{"compound": "SnGeSeS", "space_group": "P21/m", "method": "G0W0 from r2SCAN (with r2SCAN's spin-orbit coupling added)", "calculated least direct gap by G0W0 with spin-orbit coupling [eV]": 1.66, "calculated excess of the least direct gap over the band gap by G0W0 with spin-orbit coupling [eV]": 0.21}
{"compound": "Bi2ZnTiO6", "space_group": "P312, no. 149", "method": "G0W0 from r2SCAN (with r2SCAN's spin-orbit coupling added)", "calculated least direct gap by G0W0 with spin-orbit coupling [eV]": 3.48, "calculated excess of the least direct gap over the band gap by G0W0 with spin-orbit coupling [eV]": 0.41}
{"compound": "BaSeS2", "space_group": "P-42_1m, no. 113", "method": "G0W0 from r2SCAN (with r2SCAN's spin-orbit coupling added)", "calculated least direct gap by G0W0 with spin-orbit coupling [eV]": 2.70, "calculated excess of the least direct gap over the band gap by G0W0 with spin-orbit coupling [eV]": 0.00}
{"compound": "Sb4Se3S3", "space_group": "P2_1/m, no. 11", "method": "G0W0 from r2SCAN (with r2SCAN's spin-orbit coupling added)", "calculated least direct gap by G0W0 with spin-orbit coupling [eV]": 1.66, "calculated excess of the least direct gap over the band gap by G0W0 with spin-orbit coupling [eV]": 0.12}